orthorhombic Br4 I2 Rb2 Ta1 (#69) was studied in HSE06, where its calculated band gap equals 1.20 eV.
monoclinic Ag2 Br6 Cd1 Na2 (#12) was studied in HSE06, where its calculated band gap equals 3.20 eV.
rhombohedral Na4 Pa1 Pu3 S8 (#166) was studied in HSE06, where its calculated band gap equals 0.00 eV.
Within HSE06, hexagonal Cl4 Gd1 H2 Sc1 (#187) is found to have a calculated band gap of 4.21 eV.
Within HSE06, monoclinic Au2 Cu2 Pd3 (#12) is found to have a calculated band gap of 0.00 eV.
KCdCrCl6 (P-31c) was studied in HSE06, where its calculated band gap equals 4.23 eV.
tetragonal Au1 Cu1 Pd4 (#123) was studied in r2SCAN, where its calculated band gap equals 0.00 eV.
Within HSE06, cubic Cu1 H2 Rb1 (#227) is found to have a calculated band gap of 3.63 eV.